Computed values

Q: What does LDA on r2SCAN+rVV10 geometries give for a free-standing cubic (P-43m) ZrO2(111) slab with 5 cation layers (at -4.5% biaxial strain, bare, held to its symmetry) (remark: not checked against measurements)?
A: The energy of the corresponding bulk at the same strain with respect to unstrained monoclinic (P21/c) bulk is 134.8 meV per cation.